Calculated properties

When Mg$_4$HfZr$_3$Cu$_3$AgIn$_4$ (R3m) is calculated with DFT (PBEsol), the mixing energy relative to Mg$_4$Hf$_4$Cu$_3$AgIn$_4$ and Mg$_4$Zr$_4$Cu$_3$AgIn$_4$ in the P-43m structure is -1.232 meV atom⁻¹.